## Ti4MnAu3 in P4/mmm
PET-OMat-S (machine-learned potential) results
formation energy: -0.40 eV/atom

## Y<sub>6</sub>Cu<sub>2</sub>Zn<sub>3</sub>Ag in I4mm
r2SCAN results
remark: doubtful: the k-mesh, or the interpolation on it, may be too coarse
unit-cell edge length a: 4.989 Å
c-axis lattice parameter: 21.42 Å